Calculated properties

Q: What does DFT-PBEsol give for LaNiMnGe2 (F222)?
A: The average DOS within approximately ±0.4 eV of the Fermi level is 0.715 states/eV per atom, the electron spin polarization in an energy window around EF is 1.47 %, the max. Γ phonon freq. (computed cell) is 277.2 cm⁻¹ and the maximum atom-resolved spin moment is 3.026 μB.